DFT results

Vashishta (force field) predicts that low cristobalite (silica) (+2.25% [001]/[100] shear strain) has an energy relative to the unstrained cell of 0.668 meV/atom and a shear stress of 0.697 GPa.